{"compound": "gaseous [InCl2(SMe)]2", "method": "PBE0-D3(BJ)", "d_In-Cl (central atom-ligand bond) [angstrom]": 2.324, "d_In-S (central atom-ligand bond) [angstrom]": 2.540, "intrinsic atomic orbital charge on the central In [e]": 0.81, "net atomic charge of the central indium atom by Bader partitioning [e]": 1.52, "interatomic distance between the two central atoms [angstrom]": 3.464}
{"compound": "zinc-blende BP", "space_group": "F-43m", "system": "Sb on B's site, charge +2", "method": "PBEsol (partly with r2SCAN force constants) + T-matrix", "remark": "not checked against measurements; from a small supercell, whose images affect the defect strongly", "ν_res for phonon scattering [THz]": 3.5}
{"compound": "titanium trialuminide (TiAl3)", "space_group": "I4/mmm", "system": "vacancy-assisted magnesium migration, substituting for Al, as a complex with a vacant Al site", "method": "optB86b-vdW on r2SCAN geometries", "remark": "not checked against measurements; the host rearranges differently round the pair and the lone vacancy", "E_b(solute–vacancy), with E_b > 0 for attraction [eV]": 0.45}
{"compound": "cobalt disilicide (CoSi2)", "system": "B-steps, running along a close-packed direction with triangular microfacets, on the (111) surface, fluorite structure, unreconstructed, full Si-Co-Si trilayer termination, single-layer step on vicinal (110), terrace width 4.3 Å, second most stable edge in PBEsol at midpoint chemical potentials, lowest-coordinated edge atom 3-fold Si, 1 excess Si per period relative to bulk and terraces", "method": "DFT-PBEsol", "remark": "the same calculation in r2SCAN+rVV10 missed its lab check", "E_step per period (μ halfway between the pure-element limits) [meV]": 1442, "ledge energy per unit length at the centre of the chemical potential window set by the pure elements [meV/Å]": 383.9, "ledge energy per edge period in equilibrium with a pure cobalt reservoir [meV]": 1880, "ledge energy per edge period in equilibrium with a pure silicon reservoir [meV]": 1005}
{"compound": "reaction BCl2(NCO)(g) → BCl(NCO)(g) + Cl(g)", "method": "B2GP-PLYP-D3(BJ)//ωB97X-D3(BJ)", "remark": "not checked against measurements", "ΔE_diss(0 K) [eV]": 5.01}
{"compound": "polar orthorhombic (Pca21) HfO2", "system": "monodomain (101) film at a biaxial strain of -3%, Voigt axes set with 1 on the long axis and 3 on the polarization vector counted from the fluorite structure", "method": "DFT-r2SCAN", "remark": "not checked against measurements", "piezoelectric coefficient e33 [C/m2]": -1.73, "piezoelectric coefficient e31 [C/m2]": -1.77, "piezoelectric coefficient e32 [C/m2]": -2.01, "piezoelectric coefficient e15 [C/m2]": -0.31, "piezoelectric coefficient e24 [C/m2]": 0.64}
{"compound": "bilayer PtS2 with parallel AbC AbC stacking", "system": "stacking listed bottom to top, anions in uppercase", "method": "optB86b-vdW", "remark": "not checked against measurements; sensitive to the choice of valence shells", "spacing of the atomic planes bounding the van der Waals gap [angstrom]": 2.552}
{"compound": "ZrAl", "space_group": "Cmcm", "system": "0.2 atomic percent excess zirconium", "method": "r2SCAN + dilute-defect thermodynamics", "remark": "this method missed its lab check on diffusion in compounds", "effective activation energy of Al vacancy diffusion along the c axis at 300 °C (formation + migration) [eV]": 2.60, "effective activation energy of Zr vacancy diffusion along the c axis at 300 °C (formation + migration) [eV]": 5.34, "apparent c-axis diffusion activation energy at 300 °C, Al antisite–vacancy complex mechanism, formation plus migration [eV]": 7.75, "apparent c-axis diffusion activation energy at 300 °C, Zr antisite–vacancy complex mechanism, formation plus migration [eV]": 2.11, "effective diffusion activation energy, interstitial Al, c direction, 300 °C, including formation and migration contributions [eV]": 4.78, "effective diffusion activation energy, interstitial Zr, c direction, 300 °C, including formation and migration contributions [eV]": 3.85}
{"compound": "a-TiO2 (4.1 OH/nm²)", "system": "MoO2Cl2 adsorbed on a full inhibitor layer of acetic acid (bound by AcOH + OH* → C2H3O2* + H2O; 4.1 per nm²), less one molecule per cell,, slab cell with a surface area of 1.46 nm²", "method": "transition-state theory on HSE06-D3(BJ)//r2SCAN+rVV10", "remark": "not checked against measurements; one patch of a glass that a learned potential made; with estimated vibrations", "activation energy of non-dissociative desorption at 400 °C (Arrhenius) [eV]": 1.17, "log10 of the molecular desorption rate constant in s⁻¹ at 250 °C": 6.6, "log10 of the molecular desorption rate constant in s⁻¹ at 400 °C": 9.1, "log10 of the molecular desorption rate constant in s⁻¹ at 550 °C": 10.7}
{"compound": "Al(CH3)2Cp adsorbed on Al-terminated Al3Ta(110)", "method": "r2SCAN+rVV10//rev-vdW-DF2", "remark": "the same calculation in rev-vdW-DF2 missed its lab check on binding energies; some starts fell apart, so it may be short-lived", "adsorption free energy in the harmonic approximation at 200 °C and 10 Pa [eV]": -0.17, "adsorption free energy in the harmonic approximation at 300 °C and 10 Pa [eV]": 0.13, "adsorption free energy in the harmonic approximation at 400 °C and 10 Pa [eV]": 0.44}
{"compound": "wurtzite Al0.67Sc0.33N(0001) thin-film capacitor with its top and bottom Al(111) electrodes shorted together", "system": "8 cation planes thick, ordered alloy with zigzag chains of the rarer cation, fcc Al strained to fit the film, abrupt single-domain model, with 1/3 N removed for each outermost cation at its top interface, polarized toward the top interface", "method": "LDA on r2SCAN+rVV10 geometries", "remark": "not checked against measurements; an electrode reconstructed; a band edge may be pinned at the Fermi level", "out-of-plane electric field E_z inside the film (negative if antiparallel to P) [MV/cm]": -1.9}
{"compound": "rock-salt magnesium oxide", "system": "C_O defect, charge +2, spin 1, about C2v symmetry, nucleus: Mg with 5 O at 2.01 to 2.14 Å and 1 C at 2.29 Å, 2.29 Å from the atom with the most spin, mean of 2 alike", "method": "PBEsol on HSE06 geometries", "remark": "this charge is never the stable one", "²⁵Mg quadrupolar coupling constant C_Q [MHz]": 1.22, "N↑ − N↓ in the atom's Voronoi cell [electrons]": 0.052}